First-principles data

TASK gives Ag2CdSiSSe3 (space group Cm) an effective mass of electrons of 0.20 mₑ.

HSE06 gives monoclinic BaSrZnTeO6 (space group Cm) (remark: doubtful: it includes the strain energy of another functional's geometry) a Sr2ZnTeO6–Ba2ZnTeO6 mixing energy (C2/m endmembers as reference) of 12.05 meV/atom.

MS2 gives orthorhombic NbVB4 (space group Pmmm) (1/1 superlattice) a DOS within ~0.4 eV of EF of 0.423 states/eV per atom.

PBEsol predicts that rhombohedral ordered Mg0.4Zn0.6S0.2Se0.8 (space group R3m) has an elastic Debye temperature θD of 267.0 K.

HSE06 gives tetragonal Bi2O2Te (bismuth oxytelluride) (space group I4/mmm) (-0.8% isotropic strain within the (001) plane) a computed energy band gap of 0.2 eV.

DD-RSH-CAM gives HgSiSbH (space group P3m1) a computed energy band gap of 2.0 eV.

rVV10 gives trigonal TiVTaS6 (space group P3m1) (lattice parameters set to TiSnTaS6 values) a softest optical mode frequency at q = 0 (negative if unstable) of -145.3 cm⁻¹.

PET-OMat-S (machine-learned potential) gives tetragonal NbZnPt2 (space group P4/mmm) a softest optical mode frequency at q = 0 (negative if unstable) of 11.77 cm⁻¹.

PET-MAD-S 1.6 (machine-learned potential) gives tetragonal K2HgSiSe4 (space group I-42m) (+2.4% [001] uniaxial strain, lateral dimensions fixed) an energy difference ΔE with respect to the unstrained lattice of 3.617 meV/atom and a uniaxial stress σ (positive in tension) of 1.741 GPa.

PET-OMat-S (machine-learned potential) predicts that rhombohedral MgPb2Sn2Se5 (space group R3m) has a softest optical mode frequency at q = 0 (negative if unstable) of 29.13 cm⁻¹.

r2SCAN gives tetragonal MgMoCu2 (space group P4/mmm) a mean atomic volume of 14 Å3/atom.

r2SCAN gives cubic BaOsO3 (space group Pm-3m) (at 4 GPa) a DOS within ~0.2 eV of EF of 0.793 states/eV per atom.

HSE06 gives tetragonal TaNbMoRh (space group P4mm) a DOS within ~0.2 eV of EF of 0.586 states/eV per atom and an average electron speed at the Fermi level of 4.865 10⁵ m/s.

r²SCAN+D3(BJ) gives monoclinic YLu2F3Br6 (space group C2/m) (+1% [001] uniaxial strain, lateral dimensions fixed) (remark: without LO-TO splitting) a top zone-centre optical mode of 514 cm⁻¹.

PBEsol predicts that orthorhombic ordered MoAs0.5P0.5 (space group Pmc2_1) has a mean atomic volume of 15 Å3/atom.

PBEsol predicts that cubic Ba2YSbO6 (space group Fm-3m) (lattice parameters set to Ba2ScSbO6 values) (remark: without LO-TO splitting) has a top zone-centre optical mode of 851 cm⁻¹.

SCAN gives rhombohedral YPdAu4 (space group R3m) (remark: doubtful: it includes the strain energy of another functional's geometry) a formation enthalpy of -0.6 eV per atom.

PBEsol on HSE06 bands+SOC gives wurtzite Si0.5Ge0.5 (space group P6_3mc) (at 3 GPa) a μn (directional avg., T = 300 K) of 547.5 cm²/Vs, a basal-plane component of the electron mobility tensor at 300 K of 742.2 cm²/Vs and a c-axis electron mobility at 300 K of 157.9 cm²/Vs.

HSEsol gives CaO2 (space group Immm) (at 5 GPa) a computed energy band gap of 4.0 eV.

PET-MAD-S 1.6 (machine-learned potential) gives tetragonal ordered Mg0.2Zn0.8Se (space group I-4m2) (-1.5% isotropic strain within the (001) plane) a mean atomic volume of 23 Å3/atom.

r2SCAN predicts that cubic CaRhCu4 (space group F-43m) has a formation enthalpy of -0.1 eV per atom.

HSE06 predicts that monoclinic Ti2Ta4N3 (space group Cm) has a DOS within ~0.2 eV of EF of 0.241 states/eV per atom.

PBEsol predicts that monoclinic ordered Cd0.2Zn0.8S0.4Te0.6 (space group Cm) has a formation enthalpy of -0.5 eV per atom.

optB86b-vdW gives monoclinic Pb3SnSSe3 (space group Cm) (remark: doubtful: it includes the strain energy of another functional's geometry) a formation enthalpy of -0.6 eV per atom.

HSEsol predicts that tetragonal VGeSb (space group I4mm) has a softest optical mode frequency at q = 0 (negative if unstable) of 160.5 cm⁻¹.

optB88-vdW predicts that cubic La3AlO (space group Pm-3m) (remark: without LO-TO splitting) has a top zone-centre optical mode of 357 cm⁻¹.

r²SCAN+rVV10 gives trigonal Zr3SSeTe4 (space group P3m1) a formation enthalpy of -1.3 eV per atom.

PET-MAD-S 1.6 (machine-learned potential) gives tetragonal ordered Mg0.8Cd0.2O (space group I4/m) (remark: without LO-TO splitting) a top zone-centre optical mode of 585 cm⁻¹.

r²SCAN+D3(BJ) predicts that γ-indium monoselenide (-1% isotropic strain within the (0001) plane) has a lattice strain perpendicular to the (0001) planes of 0.764 %.

PBEsol+SOC predicts that D022 NbGa3 has a DOS within ~0.2 eV of EF of 0.159 states/eV per atom and an average electron speed at the Fermi level of 3.369 10⁵ m/s.

optB88-vdW gives GeSe2 (space group P63mc) (remark: without LO-TO splitting) a top zone-centre optical mode of 262 cm⁻¹.

r2SCAN predicts that cubic NiSnSb (space group F-43m) has a formation enthalpy of -0.1 eV per atom.